First-principles data

1. TiNb2 in I4/mmm, neutral V_Ti, supercell size: 27 atoms: MS0 D(E) averaged from about 0.4 eV below to about 0.4 eV above EF 1.431 states/eV per atom
2. Ba2SrRuO5 in Immm: DFT (PBEsol) atomic volume 15.6 Å³ per atom
3. ordered GaP0.75Sb0.25 in P1: MVS calculated widest gap in the density of states around EF 1.325 eV, calculated energy of the lowest unoccupied state relative to the highest occupied state 1.325 eV
4. Nb5W3 (110) surface in P4/mmm, 9.1 Å slab: hybrid DFT (HSE06) calculated energy band gap 0.00 eV
5. In3Au4Sb3Bi2 in Cm: hybrid DFT (HSE06) D(E) averaged from about 0.4 eV below to about 0.4 eV above EF 0.310 states/eV per atom
6. Ga3Al5P8 in Amm2, Sn substituting for Ga (site 2 of 2), 1 in 6: DFT-LDA (remark: doubtful: it includes the strain energy of another functional's geometry) substitution energy E_sub 1.69 eV
7. Ti4FeNi (010) surface in Cmmm, 14.3 Å slab: DFT (PBEsol) D(E) averaged from about 0.2 eV below to about 0.2 eV above EF 1.139 states/eV per atom, spin polarization near EF 10.10 %, largest single-site spin moment (m_max) 0.482 μB
8. rock-salt InAs in Fm-3m, (110) surface, 12.0 Å film: DFT-LDA WF 4.85 eV; vs observed: InAs (F-43m): work function = 4.9 eV (single crystal, (110) face, n-type)
9. ordered Ba0.5Ca0.5PtGa (11-20) surface in P-3m1, 8.8 Å slab: hybrid DFT (HSE06) calculated energy band gap 0.00 eV
10. Cd3Hg4ZnTe8 in Pm, neutral Cd vacancy (site 2 of 3), 32-atom cell, from the pure elements: hybrid DFT (HSE06) (remark: doubtful: it includes the strain energy of another functional's geometry) defect formation enthalpy ΔHf 3.13 eV
11. La7Bi3N2 in I4/mmm, neutral Bi vacancy (12-fold site), 24-atom cell, from the pure elements: DFT (PBEsol) defect formation enthalpy ΔHf 4.05 eV
12. Rh8Al5Ga3 in P1: PET-OMAD-S+D3(BJ) (machine-learned potential) transverse sound velocity vt of the polycrystalline aggregate 2.724 km s⁻¹, ΘD (elastic) 385.4 K
13. MgSc2Fe (110) surface in P4/mmm, 6.6 Å slab: r2SCAN+rVV10 (remark: doubtful: the cells may be in different spin or electronic states, so their differences needn't come from the stated change) E_surf 1.74 J/m2
14. Cd4S3Se in Pm, neutral Se vacancy, 32-atom cell, from the pure elements: r2SCAN+rVV10 defect formation enthalpy ΔHf 2.82 eV
15. Li8PtO6 in R-3, Mn substituting for Li (12-fold site), 12.5% Mn: PBEsol+DMFT long-time d-shell moment in the paramagnet (maximum over sites) 3.893 μB, largest instantaneous d-shell magnetic moment 3.976 μB
16. TiWB2 in Amm2, (110) surface, 6.6 Å film: rVV10 WF 4.55 eV